Computed values

ordered Mg0.5Zn0.5O (space group P3m1), (11-20) slab, 9.8 Å thin film by DFT (PBEsol) → IP 5.76 eV